Calculated properties

compound, system, method, remark, isotropic ⁹¹Zr hyperfine coupling a [MHz]
baddeleyite (zirconia), "molybdenum replacing zirconium (Mo_Zr), charge 0, spin 1, about C1 symmetry, nucleus: Zr with 7 O at 2.06 to 2.26 Å, 3.45 Å from the atom with the most spin", HSE06, hardly checked against measurements for such a metal; the isotropic part is numerically unsure by about 3 MHz; the isotropic part lacks core polarization, -4.50